| formula | system | method | remark | result |
|---|---|---|---|---|
| amorphous Si3N4 with 4.3 NH2 and 4.3 NH per nm² | surface N atom (bonded to 3 Si; 3.6 Å below the adsorbate-free surface's top heavy atom) beside reacted MeSO3H (split into CH3O3S (on Si) and H (on N)), coverage 0.86 per nm² | HSE06 ΔSCF on r2SCAN+rVV10 geometries | its lab check passed, but had no case like this; one small patch, and a learned potential made the glass; the surface is metastable, as it has a lower form; other products may be lower | core-level N 1s binding energy (from the vacuum level of the adsorbate-free surface, calibrated to one measured line) 401.24 eV; core-level N 1s binding-energy shift (relative to the substrate's own line) 0.17 eV |
| low-cristobalite SiO2 (101) facet terminated by single silanols at 4.9/nm² | N atom (in a molecule with no bond to the surface; bonded to 2 H and C; accepting an H bond from O, donating an H bond to O) of intact adsorbed BuNH2, coverage 0.61 per nm² | PBEsol ΔSCF on r2SCAN+rVV10 geometries | its lab check passed, but had no case like this | core-level N 1s binding energy (from the vacuum level of the adsorbate-free surface, calibrated to one measured line) 405.35 eV |